Simulation summary

At the r2SCAN level, the carbon-fluorine pair (C_Ge–F_i) in Ge (experimental lattice constants, q = -1) (remark: such values missed their lab check; one k-point can split like atoms by about 0.3 eV) shows an initial-state Ge 2p core-level shift ΔEB with respect to the perfect crystal for the atom at 1.6 Å from the defect centre of 0.24 eV, an initial-state Ge 2p core-level shift ΔEB with respect to the perfect crystal for the atom at 1.7 Å from the defect centre of 0.21 eV, a Ge 2p core-electron binding energy shift ΔCEBE referenced to defect-free bulk (initial-state model, mean of 2 atoms at a distance of 3.0 Å from the defect centre) of 0.22 eV, a Ge 2p core-electron binding energy shift ΔCEBE referenced to defect-free bulk (initial-state model, mean of 4 atoms at a distance of 3.2 Å from the defect centre) of -0.32 eV, a Ge 2p core-electron binding energy shift ΔCEBE referenced to defect-free bulk (initial-state model, mean of 2 atoms at a distance of 3.6 Å from the defect centre) of -0.32 eV and a Ge 2p core-electron binding energy shift ΔCEBE referenced to defect-free bulk (initial-state model, mean of 2 atoms at a distance of 4.1 Å from the defect centre) of -0.34 eV.
According to optB86b-vdW, a 0°-aligned H-MoTe2 homobilayer with the top layer's anions over the bottom layer's cations (AbA BcB) (-4% in-plane biaxial strain, sites labeled bottom to top, uppercase for anions and lowercase for cations) (remark: not checked against measurements; sensitive to the choice of valence shells) has an interlayer gap Δz between the interfacial atomic planes of 3.540 Å.
According to r²SCAN+rVV10, B-substituted wurtzite AlN (16.7% cation-site substitution) (single-domain (0001) epitaxial film, 0% biaxial strain, alloy modeled by one Al40B8N48 SQS) (remark: not checked against measurements) has an elastic constant C11 of 438 GPa, an elastic constant C12 of 148 GPa, an elastic constant C13 of 120 GPa, an elastic constant C33 of 404 GPa and an elastic constant C44 of 133 GPa.
According to scalar-relativistic r²SCAN, an isolated neutral S–Os atom pair (pair energy minus the sum of the isolated-atom energies, lowest state found) (remark: not checked against measurements; lacks spin-orbit coupling, which matters here) has an energy relative to the separated atoms at R = 1.6 Å of 1.557 eV, an energy relative to the separated atoms at R = 1.8 Å of -3.190 eV and an energy relative to the separated atoms at R = 2 Å of -4.603 eV.
According to ωB97X-D3(BJ), gaseous MoCl(CO)3⁻ (singlet, anion of: tricarbonylchloromolybdenum) has a Mo Hirshfeld charge of 0.27 e, a Cl Hirshfeld charge of -0.40 e and a Hirshfeld partial charge on each coordinated CO of -0.29 e.
According to HSE06 on r²SCAN geometries, an O atom (neighbours Zn at 2.12 Å (which has 5 O), In at 2.14 Å (6 O), In at 2.23 Å (4 O), In at 2.25 Å (6 O); 3.32 Å from the defect) at an O vacancy (charge +1; the missing O was bonded to 2 In, 1 Ga and 1 Zn; nearest metals In at 1.7 Å, In at 1.9 Å, Ga at 2.2 Å, Zn at 3.0 Å and Ga at 3.4 Å) in amorphous multicomponent oxide with In, Ga and Zn cations in a mole ratio of 3:1:2 (remark: a learned potential made the glass; it may ionize in a larger cell; this form is never the stable one in HSE06) has a Ns↑ − Ns↓ in the atom's PAW sphere of 0.005 electrons and a p-orbital spin population in the atom's PAW sphere of 0.043 electrons.
According to B2GP-PLYP-D3(BJ)//ωB97X-D3(BJ), SiF(OSiH3)⁺ formation from gas-phase SiF2(OSiH3) (e⁻ + SiF2(OSiH3) → SiF(OSiH3)⁺ + F + 2e⁻) (remark: not checked against measurements) has a thermochemical threshold at 0 K of 13.95 eV.
At the PBE0-D3(BJ)//ωB97X-D3(BJ) level, the gas-phase ion-pair formation e⁻ + W(NtBu)2(NMe2)2 → W(NtBu)(NMe2)2⁺ + NtBu⁻ + e⁻ (remark: not checked against measurements) shows a thermochemical threshold at 0 K of 10.73 eV.
According to r²SCAN-D4/SMD//B3LYP-D4 with 12 explicit outer waters, the protolytic equilibrium [Cd(OH)2(H2O)4] ⇌ H⁺ + [Cd(OH)3(H2O)2]⁻ + H2O in aqueous medium (remark: the same calculation in ωB97M-V/SMD missed its lab check; the method's mean absolute error on like measurements is 2.6 log units) has a pKa (25 °C) of 11.8.
At the r2SCAN level, an In atom (bonded to 5 O and 1 H; to 6 O without the defect; 2.11 Å from the defect) at an O vacancy holding one H (charge -1; as H on metal; the missing O was bonded to 2 In and 1 Zn; nearest metals Zn at 1.8 Å, In at 2.1 Å, In at 2.3 Å, In at 3.3 Å and In at 3.4 Å) in amorphous multicomponent oxide with In, Ga and Zn cations in a mole ratio of 2:1:3 (remark: not checked against measurements; a learned potential made the glass; metals trap two of the electrons, and in HSE06 such forms are almost never as stable as charge +1; includes a lasting rearrangement of the glass; without the cell's charged background, about 0.2 eV higher per unit of positive charge; with the core hole its sign may differ) shows an In 1s binding energy shift in the initial-state approximation, relative to the In mean in the pristine film of -0.38 eV and an initial-state ΔBE(In 1s) vs. the same atom without the defect of 0.56 eV.
At the rev-vdW-DF2 level, Ta(N(CH3)2)5(NH2) adsorbed on N-terminated ε-TaN(10-11) (remark: some starts fell apart, so it may be short-lived) shows a q_ads (Bader) of -0.66 e, a ΔΦ_ads at an area of 1.96 nm² per adsorbate of -1.04 eV and a harmonic ν_max of the adsorbate of 3407 cm⁻¹.
At the r2SCAN level, Mg/O co-substituted wurtzite GaN (4.17% of cation sites Mg, 4.17% of anion sites O) (fully relaxed, single Ga46Mg2N46O2 SQS) (remark: the same calculation in r2SCAN+rVV10 missed its lab check) shows an optical dielectric constant normal to the c-axis of 5.28 and an ε∞ (E ∥ c) of 5.43.
According to PBEsol ΔSCF on HSE06 geometries, a Si atom (bonded to 1 H at 1.46 Å and 3 O at 1.63 to 1.65 Å; bonded to the added H; 1.9 Å into the amorphous SiO2 from the interface) at a regular Si-Si bond with added H (charge -1; 0.5 Å into the Si from the interface) in a stack of atomistic model 3 of SiO2 on the (001) surface of silicon (remark: atoms' shifts narrowly missed their lab check; one small model of the interface; the passivant doesn't stay bonded at the defect; the named bond stays whole, and another breaks; the frozen core made Si's shifts 12% too large in test molecules; includes this model's interface dipole) has a Si 2p binding energy minus its mean over interior atoms of the silicon without the defect of 2.40 eV, a ΔE_init(Si 2p) relative to the mean binding energy inside the defect-free Si of 0.80 eV and a screening contribution to the Si 2p binding-energy shift with respect to the average inside the silicon without the defect of 1.60 eV.
According to ωB97M-V/SMD//B3LYP-D4, the aqueous reaction Si(OH)2NH(SiH2NH) (ring cluster model of silicon nitride) + HF2⁻ with Si–N cleavage at Si(OH)2-NH (3 additional explicit waters, etchant concentration 1 mol/L, direct mechanism with no adduct formation, alternative to the lowest-energy path located) (remark: this method missed its lab check; ωB97M-V's Si-N barriers are far below those from measured etch rates) has a Gibbs free energy barrier at 25 °C (largest rise from the reactants or any preceding minimum) of 45.9 kJ mol⁻¹.
According to HSE06-D3(BJ)//r²SCAN+rVV10, the reaction Sn(acac)4* → Sn vacancy + Sn(acac)4(g) at a top Sn atom (originally bonded to 5 O and 1 F) on fluorinated rutile SnO2(110) surface with F coverage of 9.3 nm⁻² (1.29 nm² surface cell) (remark: not checked against measurements; a state may be metastable; crowded by its periodic images; sensitive to the slab's thickness) has an E_des of the etch product of 3.14 eV.
At the HSE06 (relaxed in HSE06) + transition-state theory with r²SCAN prefactors level, H interstitial in amorphous In-Zn-O (In:Zn = 5:1) (174-atom supercell, sample 4) (remark: a learned potential made the glass; the activation energy is too high, to judge by measurements) shows a lg(D / cm² s⁻¹) at 100 °C for q = +1 of -19.6, a lg(D / cm² s⁻¹) at 200 °C for q = +1 of -15.9, a lg(D / cm² s⁻¹) at 300 °C for q = +1 of -13.4 and a lg(D / cm² s⁻¹) at 400 °C for q = +1 of -11.6.
At the harmonic transition-state theory on RPBE//rev-vdW-DF2 level, the reaction Ni(iPr-dad)2* → Ni(iPr-dad)* + iPr-dad* on Ni-terminated δ-Ni2Si(100) (axes b < a < c) (iPr-dad: 1,4-diisopropyl-1,4-diazabutadiene) shows a log10 kb (s⁻¹ per site, unit coverages) at 300 °C of -12.3 and a log10 of the reactive sticking coefficient at 300 °C of -21.5.
According to r²SCAN+rVV10 on rescaled rev-vdW-DF2 geometries, substitutional S at a lattice site 2.2 Å below the stepped Rh(211) surface (S displaced from the lattice site after relaxation) (remark: the same calculation in rev-vdW-DF2 missed its lab check on pure metals; the slab may have a lower magnetic state; metastable, as the impurity lies over 1 eV lower away from the site; reference state: run without spin, though it may be magnetic) has a segregation energy E_seg with respect to the same type of site at a depth of 4.5 Å (negative if this site is favoured) of -0.75 eV.
According to r2SCAN, an O atom (bonded to 1 In and 3 Zn at 1.93 to 2.11 Å) in non-crystalline In-Zn oxide of metal composition In:Zn = 1:3 (pristine structure from quench run 2) (remark: such values missed their lab check; a learned potential made the glass; the sign means little, as η is near 1) has a ¹⁷O NMR quadrupolar coupling parameter C_Q of 2.42 MHz and an asymmetry parameter η of the electric field gradient tensor of 0.92.
At the r2SCAN level, iridium at the silicon position (Ir_Si) in beta-Si3N4 (total magnetic moment 2 μB for q = -1 and 1 μB for q = -2) (remark: the spin is unsure; this method missed its lab check) shows a charge-state transition level (-1/-2) referenced to the VBM of 3.38 eV and a charge-state transition level (-1/-2) under the CBM of 1.61 eV.
At the scalar-relativistic ωB97M-V level, an isolated neutral Mg–Cs atom pair (lowest state found, impact parameter b = 0, vs. Ecm) (remark: not checked against measurements) shows a turning-point distance for a collision energy of 1 eV of 2.900 Å, a turning-point distance for a collision energy of 3 eV of 2.354 Å, a turning-point distance for a collision energy of 10 eV of 1.834 Å, a turning-point distance for a collision energy of 30 eV of 1.454 Å, a turning-point distance for a collision energy of 100 eV of 1.065 Å and a turning-point distance for a collision energy of 300 eV of 0.790 Å.
According to r²SCAN+rVV10, a zero-bias MIM junction of FE Hf0.5Zr0.5O2(001) (Pca2_1) with Mo(110) on both sides (8 cation planes thick, ordered alloy, bcc Mo strained to fit the film, abrupt single-domain model, polarization counted from cubic fluorite, with 1/2 O added and 1/2 H added for each outermost cation at its top interface, polarized away from the top interface, at the interface that the polarization points toward) (remark: not checked against measurements; the film reconstructed here) has a vertical distance between the outermost film cations and the electrode's surface plane of 2.57 Å, an electrode rumpling (first atomic layer) of 0.31 Å, a Bader charge per unit area of the electrode half nearer the interface of 0.38 e/nm², an average net Bader charge of the outermost O in the film of -1.26 e and a Δz_max of the film's O beyond its outermost cations of 1.10 Å.
At the rev-vdW-DF2//r²SCAN+rVV10 level, the reaction Zr* + 4 F* + 2 Si(CH3)3(OCH3)(g) → Zr vacancy + ZrF2(OCH3)2(g) + 2 SiF(CH3)3(g) at a top Zr atom (originally bonded to 6 F) on β-ZrF4(-111) (1.80 nm² cell) (remark: r2SCAN+rVV10 missed its lab check on which materials etch) shows an overall reaction energy, normalised to the number of atoms removed of 1.79 eV.
At the transition-state theory on rev-vdW-DF2//r²SCAN+rVV10 (no better than guessing on published processes) level, the initial uptake of AlCl3 with no inhibitor on clean Ru(0001) compared with amorphous SiO2 with an OH density of 4.1 nm⁻² (p_precursor = 10 Pa) (remark: this method missed its lab check on sticking probabilities; first steps on ideal surfaces, not a film's selectivity; one patch of a glass that a learned potential made; the reference surface relaxed to a lower form; the slab has a lower form; this approach missed its lab check on selectivity; uptake on Ru(0001) may be too high; uptake on SiO2 may be too high) shows a base-10 logarithm of the uptake rate on Ru(0001) relative to SiO2 at 150 °C of 0.0, a base-10 logarithm of the uptake rate on Ru(0001) relative to SiO2 at 250 °C of 0.0 and a base-10 logarithm of the uptake rate on Ru(0001) relative to SiO2 at 350 °C of 0.0.
At the HSE06 on r²SCAN+rVV10 geometries level, Mg-doped polar orthorhombic ZrO2 (Pca2₁) with Mg on 3.12% of cation sites and charge-compensating vacancies on 1.56% of O sites (biaxially strained (+3%) (111) film, single Zr31MgO63 SQS, coherent polarization reversal, O-crossing path through Pbcm (cation planes traversed)) (remark: the polar phase is strongly distorted) shows a calculated energy band gap (at the transition state) of 4.97 eV.
In experiments on HfCl3 (phase not stated), the formation enthalpy is -778 kJ/mol. At the RPBE//rev-vdW-DF2 level, HfCl3 [P63/mcm] (remark: not checked against measurements; has imaginary modes; open d shells are described poorly without a U) shows a ΔHf of -1.61 eV/atom.
At the LDA level, neodymium-doped TiO2 anatase (2 Nd in place of titanium and 1 vacant oxygen site in 16 formula units) (most stable configuration found, fully relaxed cell, P1 symmetry, ideal anatase axes with a ≤ b) (remark: not checked against measurements) shows a cell parameter a of 3.747 Å, a cell parameter along the b axis of 3.770 Å, a lattice constant c of 10.119 Å, a volume per f.u. of 35.74 Å³ and a maximum deviation from 90° of the angles between lattice vectors of 0.1 deg.
At the r²SCAN+rVV10 level, polar o-phase (Pca21) HfO2 containing uncompensated O vacancies at a site concentration of 1.56% (film orientation: (001), biaxial strain: -2%, cell: Hf32O63) (remark: not checked against measurements) shows a unit-cell parameter a of 5.125 Å, a unit-cell edge b of 4.916 Å and a c of 5.103 Å.
According to ωB97M-V//ωB97X-D3(BJ), neutral loss of OH on electron ionization of gaseous La(OH)2 (products: La(OH)⁺ + OH + 2 e⁻) (remark: not checked against measurements) has a thermochemical threshold at 0 K of 10.46 eV.
At the r2SCAN level, an O atom (bonded to 4 Zn; 2.98 Å from the defect) at interstitial H (charge -1; as H on metal; nearest metals Zn at 1.7 Å, Zn at 1.9 Å, Zn at 2.3 Å, Zn at 2.6 Å and Zn at 3.1 Å) in non-crystalline In-Zn oxide of metal composition In:Zn = 1:5 (remark: not checked against measurements; a learned potential made the glass; usually not the lowest form at this charge; without the cell's charged background, about 0.2 eV higher per unit of positive charge; with the core hole its sign may differ) shows an O 1s binding energy shift in the initial-state approximation, relative to the O mean in the pristine film of 0.21 eV and an initial-state ΔBE(O 1s) vs. the same atom without the defect of -0.01 eV.
According to RPBE on rescaled rev-vdW-DF2 geometries, S in place of one Pd atom 3.9 Å below the Pd(100) surface (remark: the same calculation in rev-vdW-DF2 missed its lab check on pure metals) has a formation energy of substitutional S on the Pd site relative to H2S(g) − H2(g) and Pd(s) of 0.44 eV.
According to r2SCAN, Zn located at the Σ7 (321)[-111] symmetrical tilt grain boundary in body-centred cubic Mo (one segregated atom for every 0.93 nm² of boundary) (remark: this method missed its lab check) has a minimum segregation energy over all sites, relative to a substitutional site in bulk Mo (negative if bound) of -0.70 eV.